With rev-vdW-DF2, we obtain for the reaction Ru(Me-amd)2(CO)2* → Ru(Me-amd)2(CO)* + CO* on Ru(0001) precovered with 5.0 CH3 per nm² (1.59 nm² cell, Me-amd: N,N'-dimethylacetamidinate) (remark: this method missed its lab check on clean surfaces' barriers; any barrier to entering the layer is left out) an ETS relative to the gas-phase reactant of -1.52 eV.
With r2SCAN+rVV10//rev-vdW-DF2, we obtain for the reaction HCOOH* → COOH* + H* on Ir(111) precovered with 7.8 CO per nm² (1.03 nm² cell) (remark: the same calculation in rev-vdW-DF2 missed its lab check on clean surfaces' barriers; the layer rearranges into a higher form than its reference, and a lower one may exist; any barrier to entering the layer is left out; the saddle is mainly another motion than the bond's breaking) an ETS relative to the gas-phase reactant of -0.03 eV.
Calculations on the surface reaction MoI4* → MoI3* + I* on silicon-terminated tetragonal MoSi2(112) precovered with 6.5 CH3/nm² (simulation cell of 1.24 nm² in the surface plane) with optB88-vdW//rev-vdW-DF2 (remark: the same calculation in rev-vdW-DF2 missed its lab check on clean surfaces' barriers; the layer has a lower arrangement that the search missed; the barrier may be far too high, as the path may not begin at the reactant's lowest pose; the surface itself rearranges; the layer rearranges into a higher form than its reference, and a lower one may exist; close to its periodic image, so may depend on the cell's size; may include a further rebuilding of the surface; getting through the layer probably has a higher barrier) yield an ETS relative to the gas-phase reactant of 0.38 eV.
With r2SCAN+rVV10//rev-vdW-DF2, we obtain for the reaction Rh(acac)3* → Rh(CH3C(O)CHC(CH2)O)(acac)2* + H* on Rh(111) precovered with 3.2 C2H5 per nm² (1.57 nm² cell, acac: acetylacetonate) (remark: the same calculation in rev-vdW-DF2 missed its lab check on clean surfaces' barriers; any barrier to entering the layer is left out; the slab's lower magnetic state isn't used) an ETS relative to the gas-phase reactant of -2.03 eV.